First-principles data

## otherwise Cl-passivated Ge(001)-2×1 surface, reaction NH3(g) → NH2* + H* (dissociative adsorption) at the two atoms of one dimer (bare Ge and bare Ge), surface cell area 2.56 nm²
HSE06-D3(BJ)//r2SCAN+rVV10 with a ωB97M-V cluster correction results
remark: r2SCAN+rVV10 missed its lab check on barriers
activation energy from the adsorbed state: 1.93 eV
transition-state energy relative to the separated reactants: 0.04 eV
reverse barrier: 1.34 eV